DFT results

We ran PET-OMAD-S (machine-learned potential) on TiTaRu4Al2 (P4/mmm) (remark: without LO-TO splitting) and found that its highest optical phonon frequency at Γ is 359 1/cm. We ran PET-OMAD-S (machine-learned potential) on orthorhombic Hg3STe2 (No. 44) (on the lattice of Cd3STe2) (remark: without LO-TO splitting) and found that its highest optical phonon frequency at Γ is 251 1/cm. We ran MACE-MPA-0 (machine-learned potential) on rhombohedral ordered Pd3Te1.5Se0.5 (No. 146) (remark: without LO-TO splitting) and found that its highest optical phonon frequency at Γ is 145 1/cm. We ran PBEsol on tetragonal Sr3ZnIn2 (No. 123) (remark: without LO-TO splitting) and found that its highest optical phonon frequency at Γ is 117 1/cm. When TlPF6 (R-3m) (+0.8% biaxial strain in the (0001) plane) is calculated with PBEsol (remark: without LO-TO splitting), the highest optical phonon frequency at Γ is 781 1/cm. We ran HISS on tetragonal YC2 (I4/mmm) (-2% uniaxial strain along [110]) (remark: without LO-TO splitting) and found that its highest optical phonon frequency at Γ is 1779 1/cm. When cubic TaNi4Cu (No. 216) is calculated with MACE-MPA-0 (machine-learned potential) (remark: without LO-TO splitting), the highest optical phonon frequency at Γ is 391 1/cm. When SrCa2Al (P4/mmm) is calculated with PET-OMat-S (machine-learned potential) (remark: without LO-TO splitting), the highest optical phonon frequency at Γ is 197 1/cm. We ran r2SCAN on orthorhombic barium trisulfide (No. 41) (remark: without LO-TO splitting) and found that its highest optical phonon frequency at Γ is 479 1/cm. We ran rev-vdW-DF2 on ScIrSn (F-43m) (remark: without LO-TO splitting) and found that its highest optical phonon frequency at Γ is 218 1/cm. When NiCuTe (F-43m) (-3% biaxial strain in the (001) plane, other dimensions held) is calculated with r2SCAN (remark: without LO-TO splitting), the highest optical phonon frequency at Γ is 250 1/cm. When Au2HgSiSe2Te2 (Fmm2) is calculated with PET-MAD-S 1.6 (machine-learned potential) (remark: without LO-TO splitting), the highest optical phonon frequency at Γ is 355 1/cm.